First-principles data

| formula | space group | case | experiment | theory | result |
|---|---|---|---|---|---|
| Ca₂ScReO₆ | No. 225 | - | - | DFT-PBEsol | D_calc 5.516 g cm⁻³; average nearest-neighbor distance 2.102 Å; length of lattice vector a 7.886 Å; mean Ca–neighbor distance (12 nearest neighbors) 2.789 Å |
| LiCuClBr | No. 6 | 2/2 superlattice | - | DFT-PBEsol | D_calc 3.670 g cm⁻³; average nearest-neighbor distance 2.346 Å; length of lattice vector a 6.735 Å; lattice parameter b 3.903 Å; lattice constant c 12.79 Å; conventional unit-cell parameter β 90.09 deg |
| FeWSi2 | Amm2 | - | - | DFT-PBEsol | D_calc 9.444 g cm⁻³; average nearest-neighbor distance 2.393 Å; length of lattice vector a 3.883 Å; lattice parameter b 3.109 Å; lattice constant c 8.618 Å; mean Fe–neighbor distance (7 nearest neighbors) 2.481 Å |
| TaNbC2 | P-3m1 | - | - | DFT-PBEsol | D_calc 11.30 g cm⁻³; average nearest-neighbor distance 2.220 Å; length of lattice vector a 3.086 Å; lattice constant c 10.61 Å; mean C–neighbor distance (6 nearest neighbors) 2.222 Å |
| ordered Hf₂.₅Ti₂.₅Nb | No. 6 | 1/1 superlattice | - | DFT-PBE | D_calc 9.303 g cm⁻³; average nearest-neighbor distance 2.884 Å; length of lattice vector a 6.737 Å; lattice parameter b 3.442 Å; lattice constant c 10.50 Å; conventional unit-cell parameter β 105.0 deg |
| LaYCF | No. 160 | 1/1 superlattice | - | DFT-PBEsol | D_calc 6.231 g cm⁻³; average nearest-neighbor distance 2.492 Å; length of lattice vector a 3.605 Å; lattice constant c 18.38 Å; mean La–neighbor distance (6 nearest neighbors) 2.696 Å; mean Y–neighbor distance (6 nearest neighbors) 2.487 Å |
| ordered ZnSe₀.₅S₀.₅ | No. 156 | 4/4 superlattice | - | DFT-PBEsol | D_calc 4.836 g cm⁻³; average nearest-neighbor distance 2.363 Å; length of lattice vector a 3.882 Å; lattice constant c 25.45 Å; mean S–neighbor distance (4 nearest neighbors) 2.347 Å; mean Se–neighbor distance (4 nearest neighbors) 2.415 Å |
| NiWNb₂Mo₄ | No. 129 | 2/2 superlattice | - | DFT-PBE | D_calc 10.64 g cm⁻³; average nearest-neighbor distance 2.716 Å; length of lattice vector a 4.490 Å; lattice constant c 12.57 Å; mean Ni–neighbor distance (8 nearest neighbors) 2.729 Å; mean W–neighbor distance (8 nearest neighbors) 2.753 Å |
| ordered InAl₀.₅Ga₀.₅O₃ | No. 164 | 2/2 superlattice | - | DFT-PBEsol | D_calc 6.230 g cm⁻³; average nearest-neighbor distance 1.964 Å; length of lattice vector a 3.293 Å; lattice constant c 23.97 Å; mean Ga–neighbor distance (5 nearest neighbors) 1.930 Å; mean Al–neighbor distance (5 nearest neighbors) 1.891 Å |
| layered hexagonal scandium nitride | - | - | ScN (cubic, Fm-3m): density = 4.21 g/cm³ (theoretical (fully dense) density) | DFT-PBEsol | D_calc 3.729 g cm⁻³; average nearest-neighbor distance 2.131 Å; length of lattice vector a 3.691 Å; lattice constant c 4.452 Å; mean Sc–neighbor distance (4 nearest neighbors) 2.155 Å |
| ordered Zn₀.₅Cd₀.₅Te | No. 156 | 1/1 superlattice | - | DFT-PBE | D_calc 5.475 g cm⁻³; average nearest-neighbor distance 2.729 Å; length of lattice vector a 4.510 Å; lattice constant c 7.457 Å; mean Zn–neighbor distance (4 nearest neighbors) 2.719 Å; mean Cd–neighbor distance (4 nearest neighbors) 2.832 Å |
| Y₂PtAuZn₂ | No. 99 | 2/2 superlattice | - | DFT-PBEsol | D_calc 10.17 g cm⁻³; average nearest-neighbor distance 2.822 Å; mean Pt–neighbor distance (14 nearest neighbors) 3.085 Å; mean Au–neighbor distance (14 nearest neighbors) 3.127 Å |